At the PBE0-D3(BJ) level, the gas-phase reaction Cr(CO)5(PEt3) → Cr(CO)4(PEt3) + CO shows a d(Cr-C) to the leaving ligand in the reactant of 1.873 angstrom, a total Wiberg-Mayer bond index to the leaving ligand of 0.81, a relaxed force constant of the bond that breaks of 260 N/m, a net Bader charge on the leaving group in the reactant of -0.27 e and an electronic dissociation energy to unrelaxed fragments of 213 kJ mol⁻¹.